{"compound": "reaction MoBr4(g) + Si3H8(g) → MoSi2(s) + SiBr4(g) + 4 H2(g)", "method": "optB88-vdW//rev-vdW-DF2", "remark": "this method missed its lab check, putting depositions too far uphill", "electronic reaction energy [eV]": -3.49, "reaction free energy with each gas at 1 bar (200 °C) [eV]": -4.71, "reaction free energy with each gas at 1 bar (300 °C) [eV]": -4.93, "reaction free energy with each gas at 1 bar (400 °C) [eV]": -5.15}
{"compound": "reaction Ni(acac)2(g) + CH3CH2OH(g) → Ni(s) + 2 Hacac(g) + CH2CHOH(g)", "system": "Hacac: acetylacetone (enol), acac: acetylacetonate", "method": "optB88-vdW//rev-vdW-DF2", "remark": "this method missed its lab check, putting depositions too far uphill", "electronic reaction energy [eV]": 0.93, "reaction free energy with each gas at 1 bar (200 °C) [eV]": -0.09, "reaction free energy with each gas at 1 bar (300 °C) [eV]": -0.27, "reaction free energy with each gas at 1 bar (400 °C) [eV]": -0.45}
{"compound": "reaction Co(acac)2(g) + 2/3 Si3H8(g) → CoSi2(s) + 6/5 CH2CCCCH2(g) + 4 CO(g) + 109/15 H2(g)", "system": "acac: acetylacetonate", "method": "rev-vdW-DF2", "remark": "this method missed its lab check, putting depositions too far uphill", "electronic reaction energy [eV]": 8.70, "reaction free energy with each gas at 1 bar (200 °C) [eV]": 0.18, "reaction free energy with each gas at 1 bar (300 °C) [eV]": -1.29, "reaction free energy with each gas at 1 bar (400 °C) [eV]": -2.76}
{"compound": "the reaction Ir(CH2CHCH2)(CO)3(g) + 7/4 O2(g) → Ir(s) + CH2CCH2(g) + 3 CO2(g) + 1/2 H2O(g)", "method": "rev-vdW-DF2", "remark": "this method missed its lab check, putting depositions too far uphill", "electronic reaction energy [eV]": -7.54, "reaction free energy with each gas at 1 bar (200 °C) [eV]": -8.47, "reaction free energy with each gas at 1 bar (300 °C) [eV]": -8.67, "reaction free energy with each gas at 1 bar (400 °C) [eV]": -8.86}
{"compound": "the reaction Ru(acac)3(g) + 69/4 O2(g) → Ru(s) + 15 CO2(g) + 21/2 H2O(g)", "system": "acac: acetylacetonate", "method": "rev-vdW-DF2", "remark": "this method missed its lab check, putting depositions too far uphill", "electronic reaction energy [eV]": -70.99, "reaction free energy with each gas at 1 bar (200 °C) [eV]": -75.33, "reaction free energy with each gas at 1 bar (300 °C) [eV]": -76.28, "reaction free energy with each gas at 1 bar (400 °C) [eV]": -77.23}
{"compound": "the reaction Cu(hfac)(vtms)(g) + 8 O3(g) + 5/2 H2(g) → Cu(s) + vtms(g) + 5 CO2(g) + 8 O2(g) + 6 HF(g)", "system": "hfac: hexafluoroacetylacetonate, vtms: vinyltrimethylsilane, SiC5H12", "method": "optB88-vdW//rev-vdW-DF2", "remark": "this method missed its lab check, putting depositions too far uphill", "electronic reaction energy [eV]": -30.10, "reaction free energy with each gas at 1 bar (200 °C) [eV]": -36.02, "reaction free energy with each gas at 1 bar (300 °C) [eV]": -37.31, "reaction free energy with each gas at 1 bar (400 °C) [eV]": -38.59}
{"compound": "the reaction TaI5(g) + (CH3)3CNH2(g) → TaN(s) + 1/4 CH3C(CH2)CH3(g) + CH2CCH2(g) + 5 HI(g)", "method": "optB88-vdW//rev-vdW-DF2", "remark": "this method missed its lab check, putting depositions too far uphill", "electronic reaction energy [eV]": 4.67, "reaction free energy with each gas at 1 bar (200 °C) [eV]": 1.04, "reaction free energy with each gas at 1 bar (300 °C) [eV]": 0.46, "reaction free energy with each gas at 1 bar (400 °C) [eV]": -0.13}
{"compound": "reaction MoH2Cp2(g) + 10 O2(g) → Mo(s) + 10 CO2(g) + 6 H2(g)", "method": "RPBE//rev-vdW-DF2", "remark": "this method missed its lab check, putting depositions too far uphill", "electronic reaction energy [eV]": -40.15, "reaction free energy with each gas at 1 bar (200 °C) [eV]": -43.39, "reaction free energy with each gas at 1 bar (300 °C) [eV]": -43.94, "reaction free energy with each gas at 1 bar (400 °C) [eV]": -44.52}